Simulation summary

## Ti₂Nb₄TaC₇ (#166), N substitutional on C (N_C) (next to 6 Ti), 14.3% N substitution
AM05 results
density of states within about 0.4 eV of the Fermi energy: 0.355 states/eV per atom

## SnZnCSe (#24), As substitutional on Se (As_Se), 12.5% As substitution
WC results
density of states within about 0.4 eV of the Fermi energy: 0.169 states/eV per atom

## AgIrCa₂C (#123), neutral missing Ir atom (v_Ir), cell size N_atoms = 30
r2SCAN+SOC results
density of states within about 0.4 eV of the Fermi energy: 0.348 states/eV per atom

## Ir₂Ti₃Ge₃ (#189), Ga substitutional on Ge (Ga_Ge), on 1 of 9 sublattice sites
DFT-PBEsol results
density of states within about 0.4 eV of the Fermi energy: 0.635 states/eV per atom

## fluorite-type Sn₂Pt, Pb substitutional on Sn (Pb_Sn), on 1 of 16 sublattice sites
DFT (LDA) results
density of states within about 0.4 eV of the Fermi energy: 0.361 states/eV per atom

## TaNbRu4Rh2 (Pmm2)
DFT-PBEsol results
density of states within about 0.4 eV of the Fermi energy: 0.935 states/eV per atom

## Zr₂Si (#140), Ir substitutional on Zr (Ir_Zr), on 1 of 16 sublattice sites
HISS results
density of states within about 0.4 eV of the Fermi energy: 0.410 states/eV per atom

## ordered Sn₀.₂₅Ge₀.₇₅ (#5), neutral missing Sn atom (v_Sn) (site 1 of 2), cell size N_atoms = 36
DFT-HSE06 results
density of states within about 0.4 eV of the Fermi energy: 0.187 states/eV per atom

## Cu₉YMg₂ (#166), Au substitutional on Cu (Au_Cu) (site 1 of 3), 11.1% Au substitution
OFR2 results
density of states within about 0.4 eV of the Fermi energy: 0.437 states/eV per atom

## α-Cr₂Ti, Ag substitutional on Ti (Ag_Ti), on 1 of 8 sublattice sites
DFT-r2SCAN results
density of states within about 0.4 eV of the Fermi energy: 0.823 states/eV per atom

## GaBPSb (#8), neutral missing B atom (v_B) (site 3 of 3), cell size N_atoms = 24
DFT-PBEsol results
density of states within about 0.4 eV of the Fermi energy: 0.163 states/eV per atom

## BaPd2PSb (Fmmm), Se substituting for P, 1 in 6
DFT-PBEsol results
density of states within about 0.4 eV of the Fermi energy: 0.416 states/eV per atom